At the transition-state theory on optB88-vdW//r2SCAN+rVV10 (no better than guessing on published processes) level, the initial uptake of bis(ethylcyclopentadienyl)ruthenium after the inhibitor aniline (100 Pa; a layer with a one-molecule gap in each cell wherever it stays) on bare Ru(0001) vs. amorphous Si$_{3}$N$_{4}$ (4.3 nm⁻² NH$_{2}$, 4.3 nm⁻² NH) (precursor gas at 10 Pa) (remark: r2SCAN+rVV10 missed its lab check on sticking probabilities; first steps on ideal surfaces, not a film's selectivity; one patch of a glass that a learned potential made; the slab has a lower form; this approach missed its lab check on selectivity; uptake on Ru(0001) may be too high; uptake on Si3N4 is rough) shows a base-10 logarithm of the uptake rate on Ru(0001) relative to Si$_{3}$N$_{4}$ at 150 °C of 20.4, a base-10 logarithm of the uptake rate on Ru(0001) relative to Si$_{3}$N$_{4}$ at 250 °C of 17.5 and a base-10 logarithm of the uptake rate on Ru(0001) relative to Si$_{3}$N$_{4}$ at 350 °C of 15.5.